Calculated properties

HSE06 run on CaMg₆Y (P6̄m2) (remark: doubtful: it includes the strain energy of another functional's geometry) finished: ΔHf = -0.07 eV per atom
vdW-DF3-opt1 run on CoPdO₂ delafossite finished: average DOS within approximately ±0.2 eV of the Fermi level = 0.183 states/eV per atom, avg. Fermi velocity vF = 4.734 10⁵ m/s
HSE06 run on CoO (P4₂/mmc), cell parameters taken from CrO finished: largest on-site spin moment = 2.663 Bohr magnetons; vs experiment: unstrained CoO (NaCl type, Fm-3m): ordered moment = 3.8 μB (for Co, extrapolated to 0 K)
r2SCAN run on NaSr₂NSe (P4/mmm) finished: atomic volume = 24.1 A^3/atom
LDA run on In₃Ga₂AlP₂As₄ (P1) finished: ΔHf = -0.29 eV per atom
PBEsol run on GeSi₂ (C2/m) finished: modulus of rigidity (Hill average) = 58.55 GPa, aggregate Young's modulus Y (VRH) = 143.0 GPa, Poisson's ratio (Voigt–Reuss–Hill average) = 0.221, calculated Vickers hardness (empirical relation) = 8.840 GPa, speed of sound (longitudinal, polycrystalline) = 6.916 km s⁻¹
r2SCAN run on PbSi₃CGe₃ (R3m) (remark: without LO-TO splitting) finished: maximum zone-center phonon frequency (no LO-TO splitting) = 738 1/cm
rev-vdW-DF2 run on IrPb (P6₃/mmc) finished: theoretical electronic band gap = 0.00 eV
PBEsol run on BaIBr (Pnma) finished: atomic volume = 35.7 A^3/atom
SevenNet-0 (machine-learned potential) run on CdHg₂Zn₂Se₅ (R3m) (remark: without LO-TO splitting) finished: maximum zone-center phonon frequency (no LO-TO splitting) = 198 1/cm
r2SCAN+D3(BJ) run on CsRbIn₂O₂ (Cm) finished: orientationally averaged electronic relative permittivity εr,∞ = 5.048, n∞ (orientational average) = 2.247
r2SCAN run on La₂Ti₂O₇ (C2/m) finished: ΔHf = -3.56 eV per atom
HISS+SOC run on AgCu2AuSn2 (I4mm) finished: average DOS within approximately ±0.2 eV of the Fermi level = 0.266 states/eV per atom
HSE06 run on Ta3Mo2Co (P4/mmm) finished: K0 = 239 GPa
PET-OMAD-S (machine-learned potential) run on SrCa₂Au₃ (P4/mmm) finished: modulus of rigidity (Hill average) = 21.79 GPa, aggregate Young's modulus Y (VRH) = 57.13 GPa, elastic stiffness coefficient c11 = 74.62 GPa, elastic stiffness coefficient c12 = 37.52 GPa, elastic stiffness coefficient c13 = 38.49 GPa, elastic stiffness coefficient c33 = 75.56 GPa
r2SCAN+SOC run on HgMg₃Te₃Se (Pm) (remark: doubtful: it includes the strain energy of another functional's geometry) finished: ΔHf = -0.89 eV per atom